Computed values

AgFPbSe (101) surface in P4/nmm, 11.2 Å film by optB88-vdW => VBM depth below vacuum 5.20 eV
NiO8Pt3, neutral oxygen vacancy (V(O)) (next to 1 Ni and 2 Pt) in a sheet, 36-atom cell by HISS => VBM depth below vacuum 8.74 eV
AuBa2P (110) surface in Fm-3m, 16.5 Å film by DFT-r2SCAN => VBM depth below vacuum 3.02 eV
ordered Hf0.8Zr0.2S0.8Se1.2 in Cm, sheet, 2 layers by DFT (LDA) => VBM depth below vacuum 5.94 eV
ordered BaS0.25Se0.75 (11-20) surface in R-3m, 9.2 Å film by r²SCAN+D4 => VBM depth below vacuum 4.06 eV
Cs2ScAgF6 in Fm-3m, (110) surface, 12.6 Å film by GAM => VBM depth below vacuum 6.41 eV
AsSbSnZn (010) surface in Cc, 4.3 Å film by DFT-HSE06 => VBM depth below vacuum 5.27 eV
Sc2Te3 in Fddd, (100) surface, 4.1 Å film by DFT-r2SCAN => VBM depth below vacuum 5.28 eV